DFT results

Calculations on a lone Co adatom on the Ni-alloyed Mo(110) surface, with Ni in 25% of top-layer sites with r²SCAN+rVV10 (remark: the added element's arrangement is assumed) yield a nearest Mo neighbor distance in the transition-state geometry of the most favorable hop of 2.35 Å, a perpendicular height at the transition state for the most favourable hop, referenced to the clean surface's highest atom of 1.88 Å, a Bader charge at the transition state for the most favourable hop of -0.19 e and an adatom local spin magnetic moment, magnitude, by Hirshfeld analysis at the saddle of the minimum-barrier hop of 1.92 Bohr magnetons.